{"compound": "tetragonal ZnCdSe₂", "space_group": "P4̄m2", "method": "DFT (LDA)", "remark": "doubtful: it includes the strain energy of another functional's geometry", "ΔE_mix vs. F4̄3m ZnSe and F4̄3m CdSe [meV/atom]": 13.33}